DFT results

With HSEsol, we obtain for the point defect Sr_Ba[0] in Ba₂SrNBi in P4/mmm, No. 123 (30-atom simulation cell) (remark: doubtful) a computed widest gap near the Fermi level of 0.237 eV.
Calculations on KCu₂BiCl₆ in R3̄, No. 148 with HSE06 yield a computed widest gap near the Fermi level of 3.469 eV and a computed gap between filled and empty levels of 3.469 eV.